DFT results

HSE06 gives a neutral oxygen interstitial defect ($\mathrm{O_{i}}$) in ordered Cd$_{0.25}$Zn$_{0.75}$S$_{0.75}$Se$_{0.25}$ in Cm, #8 (32 atoms per supercell, pure elements as reference) a defect formation enthalpy ΔH$_f$ of 0.28 eV.
HSE06 predicts that a neutral oxygen interstitial defect ($\mathrm{O_{i}}$) in SrN$_6$ in Fddd, #70 (56 atoms/cell) has a largest displacement magnitude among host-lattice atoms of 0.813 Å.
PBEsol gives a neutral indium vacancy ($\mathrm{V_{In}}$) (site 4 of 5) in In$_5$AgNi$_2$Pd$_2$ in P3m1, #156 (30 atoms/cell) a density of states within about 0.4 eV of the Fermi energy of 0.456 states/eV per atom.
r²SCAN+SOC gives a phosphorus substitutional on boron ($\mathrm{P_{B}}$) in AlB2-type CrB$_2$ (P doping level: 25%) a density of states within about 0.4 eV of the Fermi energy of 0.365 states/eV per atom, a net μ$_{spin}$ per cell of 3.9 μB, a largest local spin magnetic moment μ$_{spin}$ of 2.248 μB and a largest magnitude of the atomic orbital moment μ$_L$ of 0.003 μB.
r²SCAN gives a neutral gold antisite on the palladium site ($\mathrm{Au_{Pd}}$) in AuPd$_3$Ca$_2$ in R$\bar{3}$m, #166 (24 atoms/cell) a density of states within about 0.4 eV of the Fermi energy of 0.383 states/eV per atom.
r²SCAN gives Sr2NiPt5Ga8 in I4/mmm (close pair) (remark: doubtful) a density of states within about 0.4 eV of the Fermi energy of 0.415 states/eV per atom.
PBEsol gives La3Cr2N6 in I4/mmm (remark: doubtful) a magnetization M of 0.00 Bohr magnetons per atom.
optPBE-vdW gives Pb$_4$MgSe$_5$ in C2/m, #12 a CBM effective mass of 0.21 m0.
r²SCAN+D4 predicts that a GaInZn$_2$Sr(100) slab in Imm2, #44 (8.7 Å thin film) (remark: doubtful: the cell isn't fully relaxed) has a calculated bandgap energy of 0.00 eV.
In experiments on undoped GeS2 (amorphous, glass), the optical gap is 3.2 eV (approximate). DSH predicts that Cd substituting for Ge in GeS2 in I-42d (1 in 10) has a calculated widest band gap in the vicinity of the Fermi level of 3.055 eV, a calculated HOMO-LUMO gap of 0.000 eV, a net μ$_{spin}$ per cell of 2 μB and a largest local spin magnetic moment μ$_{spin}$ of 0.269 μB.
r²SCAN predicts that a neutral Al vacancy (site 3 of 5) in La2GaAl7 in P4mm (30-atom cell) (remark: doubtful: the average over energy may be far from the value at the Fermi level itself, and can even change the other way) has a density of states within about 0.4 eV of the Fermi energy of 0.426 states/eV per atom.
r²SCAN predicts that Ir$_2$CoCr in P4/mmm, #123 (remark: doubtful) has a bulk modulus of 205 GPa.
HSE06 predicts that the (110) surface of HfTiSe4 in Imma (7.7 Å film) has an electron affinity χ of 5.07 eV.
LAK gives CdScAlMg in I4/mmm, #139 (remark: doubtful: it includes the strain energy of another functional's geometry) an alloy formation enthalpy from the I4/mmm parent compounds Mg$_2$ScCd and Al$_2$ScCd of 37.74 meV/atom.
MACE-MPA-0 (machine-learned potential) gives an Au$_2$MnMg(110) slab in P4/mmm, #123 (9.1 Å thin film) a surface energy per unit area of 0.79 J/m².
r²SCAN+SOC predicts that a neutral platinum vacancy ($\mathrm{V_{Pt}}$) in Pt$_2$Y$_7$Se$_2$ in Imm2, #44 (33 atoms/cell) has a density of states within about 0.4 eV of the Fermi energy of 0.801 states/eV per atom.
RPA@r²SCAN predicts that VSiGe in P3$_2$12, #153 has a formation energy from the elements of -0.26 eV per atom.
r²SCAN gives a neutral platinum vacancy ($\mathrm{V_{Pt}}$) in PtZr$_2$Ge$_2$ in P4/mbm, #127 (30 atoms/cell) (remark: doubtful: the average over energy may be far from the value at the Fermi level itself, and can even change the other way) a density of states within about 0.4 eV of the Fermi energy of 0.487 states/eV per atom.
r²SCAN+rVV10 gives ordered Mg$_{0.25}$Cd$_{0.25}$Zn$_{0.5}$Te in P3m1, #156 a formation energy from the elements of -0.63 eV per atom.
r²SCAN predicts that an InMgCa(001) slab in Pnma, #62 (8.7 Å thin film) has a surface energy per unit area of 0.83 J/m².
r²SCAN+D3(BJ) gives GdTe$_3$ in Cmcm, #63 a magnetization M of 1.74 Bohr magnetons per atom.
r²SCAN+SOC predicts that a neutral titanium antisite on the vanadium site ($\mathrm{Ti_{V}}$) in Mo$_3$V$_4$Ti in P4/mmm, #123 (32 atoms/cell) has a density of states within about 0.4 eV of the Fermi energy of 1.213 states/eV per atom.
PBEsol predicts that a RbO$_2$(010) slab in C2/c, #15 (9.0 Å thin film) has a density of states within about 0.2 eV of the Fermi energy of 1.636 states/eV per atom.
r²SCAN predicts that an AuCs$_3$O(10$\bar{1}$0) slab in P6$_3$/mmc, #194 (20.1 Å thin film) has a mean nearest-neighbor separation of 3.011 Å, a separation of the film's two opposite outermost atomic planes of 18.04 Å and a minimum atomic pair distance r$_{min}$ of 2.780 Å.